First-principles data

- Ca2PdPt3Sn4 in P-4m2: r²SCAN distance between the nearest platinum and tin atoms 2.61 Å, distance between the nearest palladium and tin atoms 2.65 Å, distance between the nearest calcium and palladium atoms 3.45 Å
- LiCeOTe in P4/nmm: r²SCAN me* (DOS) 7.3 m_0, effective density of states in the conduction band at 300 K 4.9e+20 cm^-3, E(next same-spin CB) − E(lowest CB) 0.00 eV, valence-band density-of-states effective mass 33 m_0, valence-band effective DOS at 300 K 4.8e+21 cm^-3, energy separation to the next valence band of the same spin 0.00 eV
- Sc3PtGa5 in P-62m: r²SCAN (remark: metallic, and in good metals electrons carry most of the heat) electronic thermal conductivity from the Wiedemann–Franz law at 300 K 26 W/mK, B/G ratio 1.50, longitudinal speed of sound 5.38 km/s, transverse speed of sound 3.19 km/s, average elastic wave velocity vm 3.54 km/s, Debye characteristic temperature 406 K, κL,min 0.97 W/mK
- IrSn5Sr in P4/mmm: r²SCAN plasma energy ħω_p 3.97 eV, rms electron group velocity at EF 7.26 ×10⁵ m/s, product of electrical resistivity ρ and carrier mean free path λ 23.9 ×10⁻¹⁶ Ω m², minimum plasma energy ħω_p 3.78 eV, maximum plasma frequency 4.06 eV, resistivity–mean free path product along the best axis 22.9 ×10⁻¹⁶ Ω m²
- NaO4RbS in P21/m: r2SCAN shifted to the HSE06 gap long-wavelength limit of the optical refractive index n∞ 1.54, electronic dielectric constant 2.36, refractive index at 589 nm 1.55, Δn(λ → ∞) 0.006, birefringence value (Δn) at λ = 589 nm 0.006, Abbe number (νd) 84
- BaO3Sn2 in Pca21: r2SCAN+rVV10 valence-band density-of-states effective mass 3.9 m_0, valence-band effective DOS at 300 K 1.9e+20 cm^-3, energy separation between the two highest valence bands 0.00 eV
- KCdNiCl6 in C2: r2SCAN+U+rVV10 average electron effective mass 6.60 m_0
- CdO6RuSr2 in C2/m: r²SCAN volume magnetization μ0M 0.17 T, P(EF) 100 %